Task: estimate the one-shot HSE06 on r²SCAN+rVV10 orbitals and geometries result for an unsupported 6-cation-layer HfO₂ (110) slab cleaved from the tetragonal P42/nmc phase (2 adsorbed H₂O per face per 26 Å² surface unit cell, indices based on a 3.6 × 3.6 × 5.2 Å unit cell) (remark: not checked against measurements).
Answer: energy of the crystal that it was cut from relative to the bulk monoclinic (P21/c) phase 155.5 meV per cation

Q: What does PBEsol on r²SCAN+rVV10 geometries give for a vacuum-separated ZrO₂ (001) slab containing 4 cation planes and constructed from the non-centrosymmetric orthorhombic structure (space group Pca2_1) (polar c axis, in-plane lattice parameters relaxed, as-cut surface areas, clean surfaces, faces labeled by the as-cut polarization) (remark: not checked against measurements)?
A: The energy of the crystal that it was cut from relative to the bulk monoclinic (P21/c) phase is 52.3 meV per cation.